First-principles data

Task: estimate the PET-OMat-S (machine-learned potential) result for TiRuIr₂Si₅ [No. 156].
Answer: lowest zone-center optical phonon frequency (negative if imaginary) -64.20 cm⁻¹